Computed values

According to PBEsol, SrLaCa$_2$Au$_4$Ga$_4$ (C2/m) has an average distance d$_{avg}$ from Sr to the 14 nearest atoms of 3.378 Å and an average distance d$_{avg}$ from La to the 14 nearest atoms of 3.358 Å. At the r²SCAN+SOC level, a neutral titanium vacancy (site 2 of 4) in intermetallic Ti$_6$InBi (Amm2) (32-atom cell, from the pure elements) (remark: doubtful: it includes the strain energy of another functional's geometry) shows a defect formation enthalpy ΔH$_f$ of 1.35 eV. According to PET-OMat-S (machine-learned potential), Hf5C4N (Immm) has an E$_{form}$ of -1.22 eV per atom. According to PBEsol, a (11$\bar{2}$0)-oriented surface of intermetallic Ba$_4$Zn$_2$In (R$\bar{3}$m) (8.6 Å film) has a workfunction of 2.54 eV. At the HSE06 level, B substituting for C in Mg2Rh6C (Fm-3m) (1 in 4) shows a DOS near E$_F$ (about ±0.4 eV) of 0.514 states/eV per atom. According to r2SCAN, rhodium replacing iridium in intermetallic IrPt (P4/nmm) (1 in 16) has a substitution energy E$_{sub}$ of -0.16 eV. According to HSE06, a neutral P vacancy (site 2 of 2) in In8N3P2As3 (Pm) (32-atom cell, from the pure elements) (remark: doubtful: it includes the strain energy of another functional's geometry) has a defect formation enthalpy ΔH$_f$ of 1.34 eV. According to r²SCAN-L, TaPd2Cu (I4/mmm) (remark: doubtful: it includes the strain energy of another functional's geometry) has an E$_{form}$ of -0.27 eV per atom. At the HSE06 level, Cu$_3$AgBi$_2$O$_8$ (copper silver bismuth oxide) (P$\bar{1}$) shows a total magnetic moment per atom of 0.14 μB per atom. At the optB86b-vdW level, a (100)-oriented surface of InAl$_4$P$_2$As$_3$ (Imm2) (8.0 Å film) (remark: doubtful: it includes the strain energy of another functional's geometry) shows a γ$_{surf}$ of 0.89 J m-2. At the HSE06 level, a neutral phosphorus vacancy (site 4 of 6) in In$_5$GaP$_6$ (indium gallium phosphide) (Cm) (36-atom cell) shows a calculated maximum gap around the Fermi energy of 1.107 eV and a calculated HOMO-LUMO energy gap ΔE$_{HL}$ of 0.000 eV. At the PBEsol level, a (001)-oriented surface of HfTe$_2$Cl$_2$ (C2/m) (12.9 Å film) shows a calculated smallest valence-to-conduction band gap at the same k-point of 0.457 eV. At the r2SCAN level, MgAg$_2$GeO$_4$ (I$\bar{4}$) (remark: without LO-TO splitting) shows an ω$_{max}$(Γ) of 770 cm^-1. According to r²SCAN+SOC, PbS$_2$ (lead(IV) sulfide) (Pa$\bar{3}$) (remark: doubtful: it includes the strain energy of another functional's geometry) has an E$_{form}$ of -0.33 eV per atom. According to PBEsol, a neutral Ti vacancy in TiRhCu (I4mm) (27-atom cell) has a DOS near E$_F$ (about ±0.4 eV) of 0.610 states/eV per atom. At the HSE06 level, a (001)-oriented surface of LaRhGe (lanthanum rhodium germanide) (C2/m) (20.7 Å film) shows a calculated band gap of 0.00 eV.